{"compound": "trigonal Nb₂CI₂", "space_group": "P3̄m1", "method": "r²SCAN+D4", "net moment [μB/atom]": 0.00}
{"compound": "triclinic PdTi₁₆V₇O₄₀", "space_group": "P1̄", "method": "HSE06", "remark": "the magnetic order is undecided", "net moment [μB/atom]": 0.11}
{"compound": "rhombohedral Hf₈Zr₈C₁₂F₉", "space_group": "R3", "method": "r2SCAN", "net moment [μB/atom]": 0.00}
{"compound": "orthorhombic Sc₄As₃Se", "space_group": "Cmmm", "method": "r2SCAN", "net moment [μB/atom]": 0.00}